- manganese-containing Σ = 13 (510)[001] symmetrical tilt boundary in body-centred cubic Mo, taking the place of molybdenum atoms, 1.32 solute atoms per square nanometre: r2SCAN meta-GGA shortest Mn-Mo distance 2.50 Å, Bader charge of the Mn solute 0.04 e, expansion normal to the boundary, relative to the clean one -0.04 Å